{"formula": "Y₂Co₃Si₅", "sg": "Ibam", "xc": "DFT (r2SCAN)", "spin wave stiffness [meV Å²]": 591, "exchange stiffness [pJ/m]": 0.99}
{"formula": "CaCoSi2", "sg": "R-3m", "xc": "DFT (r2SCAN)", "spin wave stiffness [meV Å²]": 1340, "exchange stiffness [pJ/m]": 6.7}
{"formula": "thallium nickelate", "sg": "Pnma", "xc": "DFT (r2SCAN)", "spin wave stiffness [meV Å²]": 541, "exchange stiffness [pJ/m]": 4.0}
{"formula": "La2Mg4FePt", "sg": "Amm2", "xc": "DFT (r2SCAN)", "spin wave stiffness [meV Å²]": 779, "exchange stiffness [pJ/m]": 3.5}
{"formula": "W₅Mn", "sg": "Cmmm", "xc": "DFT (r2SCAN)", "spin wave stiffness [meV Å²]": 904, "exchange stiffness [pJ/m]": 8.2}
{"formula": "TaV₂Co₅", "sg": "I4/mmm", "xc": "DFT (r2SCAN)", "spin wave stiffness [meV Å²]": 290, "exchange stiffness [pJ/m]": 9.6}
{"formula": "VCoNi₂", "sg": "I4̄m2", "xc": "DFT (r2SCAN)", "spin wave stiffness [meV Å²]": 964, "exchange stiffness [pJ/m]": 6.2}
{"formula": "BaAgRu₂O₈", "sg": "C2/m", "xc": "DFT (r2SCAN)", "spin wave stiffness [meV Å²]": 138, "exchange stiffness [pJ/m]": 0.82}
{"formula": "Pt₂AlCrO₈", "sg": "Immm", "xc": "DFT (r2SCAN)", "spin wave stiffness [meV Å²]": 174, "exchange stiffness [pJ/m]": 0.72}
{"formula": "CoP", "sg": "Pnma", "xc": "DFT (r2SCAN)", "spin wave stiffness [meV Å²]": 428, "exchange stiffness [pJ/m]": 2.2}
{"formula": "Rb₃AlF₇", "sg": "P4/mbm", "xc": "DFT (r2SCAN)", "spin wave stiffness [meV Å²]": 326, "exchange stiffness [pJ/m]": 0.71}
{"formula": "Sc2ZrAl5", "sg": "I4/mmm", "xc": "DFT (r2SCAN)", "spin wave stiffness [meV Å²]": 688, "exchange stiffness [pJ/m]": 1.2}
{"formula": "RbReCl6", "sg": "R-3", "xc": "DFT (r2SCAN)", "spin wave stiffness [meV Å²]": 403, "exchange stiffness [pJ/m]": 1.6}
{"formula": "TlAg2CaF8", "sg": "P2/m", "xc": "DFT (r2SCAN)", "spin wave stiffness [meV Å²]": 120, "exchange stiffness [pJ/m]": 0.29}
{"formula": "Sr₂LaAl₂O₇", "sg": "I4/mmm", "xc": "DFT (r2SCAN)", "spin wave stiffness [meV Å²]": 779, "exchange stiffness [pJ/m]": 2.1}
{"formula": "ScFe₄B₂", "sg": "Cmmm", "xc": "DFT (r2SCAN)", "spin wave stiffness [meV Å²]": 354, "exchange stiffness [pJ/m]": 16}